Calculated properties

LaIrGe (space group No. 109), cell and coordinates from the r²SCAN meta-GGA
functional: r2SCAN+SOC + Boltzmann transport with a constant mean free path
remark: not checked against measurements
[ρ(B) − ρ(0)]/ρ(0) (orbital, B ⊥ J, mean of three axes, Bλ = 100 T nm): 1.4 %
[ρ(B) − ρ(0)]/ρ(0) (orbital, B ⊥ J, mean of three axes, Bλ = 1000 T nm): 37 %
longitudinal orbital MR ratio [ρ(B) − ρ(0)]/ρ(0) at Bℓ = 100 T nm, three-axis mean: 0.52 %
longitudinal orbital MR ratio [ρ(B) − ρ(0)]/ρ(0) at Bℓ = 1000 T nm, three-axis mean: 8.7 %

AuPb3 (space group No. 121), cell and coordinates from the r²SCAN meta-GGA
functional: HSE06 + Boltzmann transport with a constant mean free path
remark: not checked against measurements
[ρ(B) − ρ(0)]/ρ(0) (orbital, B ⊥ J, mean of three axes, Bλ = 100 T nm): 6.3 %
[ρ(B) − ρ(0)]/ρ(0) (orbital, B ⊥ J, mean of three axes, Bλ = 1000 T nm): 110 %
longitudinal orbital MR ratio [ρ(B) − ρ(0)]/ρ(0) at Bℓ = 100 T nm, three-axis mean: 3.5 %
longitudinal orbital MR ratio [ρ(B) − ρ(0)]/ρ(0) at Bℓ = 1000 T nm, three-axis mean: 42 %

LiCa2Ge3 (space group No. 58), r2SCAN-relaxed structure, c < a < b
functional: r2SCAN + Boltzmann transport with a constant mean free path
remark: not checked against measurements
[ρ(B) − ρ(0)]/ρ(0) (orbital, B ⊥ J, mean of three axes, Bλ = 100 T nm): 1.1 %
[ρ(B) − ρ(0)]/ρ(0) (orbital, B ⊥ J, mean of three axes, Bλ = 1000 T nm): 58 %
longitudinal orbital MR ratio [ρ(B) − ρ(0)]/ρ(0) at Bℓ = 100 T nm, three-axis mean: 0.55 %
longitudinal orbital MR ratio [ρ(B) − ρ(0)]/ρ(0) at Bℓ = 1000 T nm, three-axis mean: 17 %

Y2MgGe2 (space group No. 127), cell and coordinates from the r²SCAN meta-GGA
functional: LAK + Boltzmann transport with a constant mean free path
remark: not checked against measurements
[ρ(B) − ρ(0)]/ρ(0) (orbital, B ⊥ J, mean of three axes, Bλ = 100 T nm): 2.4 %
[ρ(B) − ρ(0)]/ρ(0) (orbital, B ⊥ J, mean of three axes, Bλ = 1000 T nm): 65 %
longitudinal orbital MR ratio [ρ(B) − ρ(0)]/ρ(0) at Bℓ = 100 T nm, three-axis mean: 1.0 %
longitudinal orbital MR ratio [ρ(B) − ρ(0)]/ρ(0) at Bℓ = 1000 T nm, three-axis mean: 18 %